Fe3(PO4)2(OH)2 (P2_1/c), calculated at 300 K
functional: r2SCAN+U
phonon thermal conductivity along the a axis: 3.6 W/(m·K)
κph ∥ b: 3.6 W/(m·K)
κL along c: 2.7 W/(m·K)

KYP4O12 (C2/c), calculated at 300 K
functional: r²SCAN
lattice thermal conductivity: 1.3 W/(m·K)
κL (isotopically pure): 1.3 W/(m·K)
κ_lat (grain size 100 nm): 1.2 W/(m·K)
thermal diffusivity due to phonons: 0.64 mm²/s
heat capacity at constant volume (Cv): 2.04 MJ/(m³ K)
mode-heat-capacity-weighted average anharmonic linewidth as a percentage of frequency: 4.2